DFT (r2SCAN) predicts that Ru2VTa3 (Cmmm) has a formation energy of -0.39 eV/atom.
r²SCAN+U+rVV10 predicts that TcCuBr6 (C2/m) has a formation energy of -0.49 eV/atom.